When the Sn_As defect in BaGe2As2 (P4_2mc) is calculated with r2SCAN+rVV10 with HSE06 band edges, the (0/−1) defect level above the top of the valence band is 0.29 eV and the (0/−1) defect level below the bottom of the conduction band is 0.41 eV. We ran r2SCAN with HSE06 band edges on CaAl2SiO6 (Cc) and found that its p-type doping limit above the VBM is 2.24 eV and its depth of the n-type pinning level below EC is 2.21 eV. When the V_S defect in Sr4SeS3 (C2/m) (Wyckoff position 2d (0, 0.5, 0.5), growth conditions most favorable for the defect) is calculated with r2SCAN+rVV10 with HSE06 band edges (remark: further charges may be stable), the defect formation energy with EF halfway between the VBM and CBM is -0.69 eV. We ran DFT-HSE06 on the Zn_Si-Sb_Si associate in diamond cubic Si and found that its Eb for p-type limit, EF = Ev (positive means attraction) is 0.56 eV, its Eb for EF = Ev + Eg/2 (positive means attraction) is 1.15 eV, its Eb for n-type limit, EF = Ec (positive means attraction) is 1.20 eV and its Eb for neutral defects (positive means attraction) is 1.70 eV. We ran r2SCAN+rVV10 with HSE06 band edges on the V_Cl defect in Rb2PtCl6 (Fm-3m) (Δμ at the growth limit of lowest defect ΔHf) and found that its defect formation energy with EF halfway between the VBM and CBM is 0.80 eV. When a (100)-oriented AgSnVO5 surface (C2/c) (terminated by O over O and AgSnVO) is calculated with DFT-r2SCAN, the surface energy σ is 0.55 J/m^2. When Si on B's site in calcite-type InBO3 (R-3c) is calculated with DD-RSH-CAM, the (+1/0) defect level above the top of the valence band is 5.68 eV, the (+1/0) defect level below the bottom of the conduction band is 0.71 eV, the (0/−1) defect level above the top of the valence band is 6.20 eV and the (0/−1) defect level below the bottom of the conduction band is 0.20 eV. When the (011) surface of AuP10 (P-1) (ending in P over 3 P) is calculated with r2SCAN+rVV10, the surface energy σ is 0.16 J/m^2.